Computed values

Calculations on magnesium-site lithium in Mg₂Cd₂TeSe₃ [#5] with r2SCAN+rVV10 with HSE06 band edges (remark: further charges may be stable) yield a full width at half maximum of the emission band at 300 K for electron capture at charge 0 of 0.38 eV.